Computed values

- amorphous InGaZnO4, O atom (bonded to 1 In and 1 Ga at 1.79 to 2.02 Å), defect-free, quenched sample 8: r2SCAN with semicore states (remark: such values missed their lab check; a learned potential made the glass) nuclear quadrupole coupling constant C_Q of ¹⁷O -6.06 MHz